Formula; Case; Functional; Remark; Equilibrium charge state for E_F = E_VBM of a-In3GaZn2O8 [e]; Equilibrium defect charge in the n-type limit, E_F = E_C of amorphous In3GaZn2O8 [e]
substitutional zinc (Zn_Hf) near the interface in an amorphous HfO2-on-In3GaZn2O8 stack, both layers amorphous; 0.9 Å deep in the a-HfO2 layer measured from interface 2, bonded to 8 O; HSE06; "one site in one model; shallow levels aren't counted; includes a wider rearrangement of the stack"; 2; -2
substitutional aluminum (Al_In) near the interface in an amorphous Al2O3-on-In3GaZn2O8 stack, both layers amorphous; 2.3 Å deep in the a-In3GaZn2O8 layer measured from interface 1, bonded to 5 O; HISS; "one site in one model; shallow levels aren't counted"; 2; 0.00